* lone Mo atom adsorbed on Ti(0001) with both in-plane lattice constants expanded by 3%: PBEsol (remark: functionals disagree on its spin) distance to the closest Ti atom at the energetically most favorable site 2.35 Å, z_ad − z_top(clean) at the lowest-energy site 1.49 Å, size of the adatom's Hirshfeld spin moment at its lowest-energy binding site 0.00 μB
* Y/TiN(111) (Ti-terminated, clean), single adatom: rev-vdW-DF2 distance to the closest Ti atom at the energetically most favorable site 2.97 Å, z_ad − z_top(clean) at the lowest-energy site 2.40 Å, Bader charge at the most stable site 0.41 e, size of the adatom's Hirshfeld spin moment at its lowest-energy binding site 0.05 μB